DFT results

a-InGaZnO4 (low density, 4.75 g/cc), O atom (bonded to 1 Ga and 2 Zn at 1.83 to 1.97 Å), defect-free, melt-quenched sample 3 / r2SCAN with semicore states (remark: such values missed their lab check; a learned potential made the glass) / ¹⁷O quadrupolar coupling constant C_Q 5.29 MHz